PBE predicts that CuPt [P4/mmm] (superlattice with a 1 + 1 repeat) (remark: doubtful) has a DOS within ~0.4 eV of EF of 0.855 states/eV per atom.
PBEsol predicts that CoNi2PdPt [Pm] (superlattice with a 1 + 1 repeat) has a DOS within ~0.4 eV of EF of 1.315 states/eV per atom, a spin polarization near the Fermi level of -57.27 % and a max. atomic spin moment ms of 1.836 Bohr magnetons.
r2SCAN gives CPbSiSn [Pm] (superlattice with a 4 + 4 repeat) a DOS within ~0.4 eV of EF of 0.164 states/eV per atom.
rev-vdW-DF2 predicts that MgScAu6 [P-6m2] (1 + 1 superlattice) has a DOS within ~0.4 eV of EF of 0.409 states/eV per atom.
revPBE predicts that TaNb3N4 [Pmm2] has a DOS within ~0.4 eV of EF of 0.198 states/eV per atom.
r2SCAN predicts that Co3Mn [Pm-3m] (remark: doubtful) has a DOS within ~0.4 eV of EF of 1.743 states/eV per atom.
RPBE gives CaLa [P4/mmm] (superlattice with a 1 + 1 repeat) a DOS within ~0.4 eV of EF of 1.783 states/eV per atom, an isotropically averaged Drude plasma energy of 3.471 eV, a bare in-plane plasma frequency ωp,ab of 3.603 eV, a free-carrier plasma energy in the c direction of 3.189 eV, a direction-averaged ρλ of 14.88 10⁻¹⁶ Ω m² and a ρλ perpendicular to the c-axis of 13.27 10⁻¹⁶ Ω m².
PBEsol predicts that TaWSiGe [Pmm2] (1 + 1 superlattice) has a DOS within ~0.4 eV of EF of 0.490 states/eV per atom.